| crystal | symmetry | case | method | electron affinity [eV] |
|---|---|---|---|---|
| WMo2S6 | Cm | 2D form, layer number N = 1 | LDA | 4.54 |